First-principles data

## fluorine-terminated silicon (110) with one Si-F bond per top-layer atom, etch step (*Si)(*SiF)SiF2 + HCl(g) → (*Si)SiClF2 + *SiHF (HCl breaking the Si-Si chain bond; once the site has reacted with 1 F2), 1.25 nm² supercell
transition-state theory on RPBE//r²SCAN+rVV10 results
remark: r2SCAN+rVV10 missed its lab check on barriers
log₁₀ of the barrier-crossing rate (s⁻¹ per free site) from the gas phase at 25 °C and 1 Torr: -28.5
log₁₀ of the barrier-crossing rate (s⁻¹ per free site) from the gas phase at 250 °C and 1 Torr: -15.2
log₁₀ of the barrier-crossing rate (s⁻¹ per free site) from the gas phase at 600 °C and 1 Torr: -8.0